Computed values

| compound | space group | case | functional | remark | formation enthalpy [eV] |
|---|---|---|---|---|---|
| In4Al2P3As3 | Pmm2 | neutral As vacancy (site 1 of 3), 24-atom cell, from the pure elements | HSE06 | doubtful: it includes the strain energy of another functional's geometry | 3.62 |